r2SCAN meta-GGA gives a Ga atom (bonded to 5 O; 3.72 Å from the defect) at interstitial H (charge +1; as a hydroxyl; nearest metals Zn at 2.4 Å, Zn at 2.4 Å, In at 2.5 Å, Ga at 2.6 Å and Ga at 2.9 Å) in a-InGaZnO4 model prepared by cooling at 3 K/ps (remark: not checked against measurements; a learned potential made the glass; includes a lasting rearrangement of the glass; without the cell's charged background, about 0.2 eV higher per unit of positive charge; with the core hole its sign may differ) an initial-state contribution to the Ga 1s binding energy shift from the average over Ga atoms in the defect-free film of -0.07 eV and an initial-state ΔBE(Ga 1s) vs. the same atom without the defect of 0.06 eV.